According to rSCAN, C8Mo3Si5 (space group P3m1, no. 156) has a calculated band gap of 0.00 eV.
At the LAK level, Fe2MnNi9 (space group Cmmm, no. 65) (-1.5% biaxial strain in the (100) plane) shows a total magnetic moment per atom of 1.36 μ_B/atom.
At the PW91 level, CdMg2O4Zn (space group P4/mmm, no. 123) (remark: doubtful: the gap is so narrow that the bands may be inverted) shows an electron effective mass of 0.21 m_e.
At the DFT (PBEsol) level, Al3Mg (space group Cmmm, no. 65) (+3% biaxial strain in the (001) plane, other dimensions held) (remark: doubtful) shows a strain-induced change in total energy of 14.13 meV per atom.